Crystal; Case; Method; Remark; Result
calcium-doped wurtzite ZnS (8.33% of cation sites); fully relaxed, single Zn44Ca4S48 SQS, single domain; HSE06; not checked against measurements; "piezoelectric constant e33 0.44 C/m²; piezoelectric constant e31 -0.18 C/m²; piezoelectric constant e15 -0.11 C/m²; piezoelectric constant e31,f of a clamped film -0.36 C/m²"
polar orthorhombic (Pca21) ZrO2 with Al on 6.25% of the cation sites and Cl on 3.12% of the anion sites; stress-free, one quasi-random Zr30Al2O62Cl2 cell, single domain, axis 1 the long one and 3 along the polarization as counted from fluorite; PBEsol; not checked against measurements; "piezoelectric constant e33 -1.94 C/m²; piezoelectric constant e31 -2.48 C/m²; piezoelectric constant e32 -2.32 C/m²; piezoelectric constant e15 -0.42 C/m²; piezoelectric constant e24 0.62 C/m²"
sodium-doped ZrO2 in the polar Pca2_1 phase, Na on 6.25% of cation sites with compensating V_O on 4.69% of O sites; 0 GPa, Zr30Na2O61 quasirandom supercell, single configuration, single domain, 1-axis on the long axis, 3-axis on the polarization vector as defined from cubic fluorite; r2SCAN; not checked against measurements; "piezoelectric constant e33 -0.63 C/m²; piezoelectric constant e31 -0.86 C/m²; piezoelectric constant e32 -1.42 C/m²; piezoelectric constant e15 0.00 C/m²; piezoelectric constant e24 0.60 C/m²"
Si/Ce co-substituted Pca2₁ ZrO2 (Si on 3.12% of cation sites, Ce on 3.12% of cation sites); 0 GPa, Zr30SiCeO64 quasirandom supercell, single configuration, single domain, 1-axis on the long axis, 3-axis on the polarization vector as defined from cubic fluorite; r2SCAN+rVV10; not checked against measurements; "piezoelectric constant e33 -1.88 C/m²; piezoelectric constant e31 -1.92 C/m²; piezoelectric constant e32 -2.05 C/m²; piezoelectric constant e15 -0.24 C/m²; piezoelectric constant e24 1.68 C/m²"
Ca/Ta co-substituted Pca2₁ HfO2 (Ca on 3.12% of cation sites, Ta on 6.25% of cation sites); 0 GPa, Hf29Ta2CaO64 quasirandom supercell, single configuration, single domain, 1-axis on the long axis, 3-axis on the polarization vector as defined from cubic fluorite; LDA; not checked against measurements; "piezoelectric constant e33 -1.44 C/m²; piezoelectric constant e31 -1.31 C/m²; piezoelectric constant e32 -1.35 C/m²; piezoelectric constant e15 -0.15 C/m²; piezoelectric constant e24 0.73 C/m²"
polar o-Hf0.25Zr0.75O2 with 3.12% of the cations replaced by Si; 0 GPa, Zr24Hf7SiO64 quasirandom supercell, single configuration, single domain, 1-axis on the long axis, 3-axis on the polarization vector as defined from cubic fluorite; r2SCAN; not checked against measurements; "piezoelectric constant e33 -1.64 C/m²; piezoelectric constant e31 -2.22 C/m²; piezoelectric constant e32 -1.79 C/m²; piezoelectric constant e15 -0.47 C/m²; piezoelectric constant e24 0.88 C/m²"
orthorhombic Pca2_1 HfO2:Sr (3.12% of cation sites) with compensating vacancies on 1.56% and additional uncompensated vacancies on 3.12% of the O sites; 0 GPa, Hf31SrO61 quasirandom supercell, single configuration, single domain, 1-axis on the long axis, 3-axis on the polarization vector as defined from cubic fluorite; r2SCAN+rVV10; not checked against measurements; "piezoelectric constant e33 -1.54 C/m²; piezoelectric constant e31 -1.33 C/m²; piezoelectric constant e32 -1.41 C/m²; piezoelectric constant e15 -0.21 C/m²; piezoelectric constant e24 0.54 C/m²"
polar orthorhombic (Pca21) Hf0.5Zr0.5O2 with N on 3.12% of the anion sites and compensating vacancies on 1.56% of the O sites; (111) film at 0% biaxial strain, one quasi-random Hf16Zr16O61N2 cell, single domain, axis 1 the long one and 3 along the polarization as counted from fluorite; r2SCAN+rVV10; not checked against measurements; "piezoelectric constant e33 -1.17 C/m²; piezoelectric constant e31 -1.37 C/m²; piezoelectric constant e32 -1.46 C/m²; piezoelectric constant e15 -0.19 C/m²; piezoelectric constant e24 0.65 C/m²"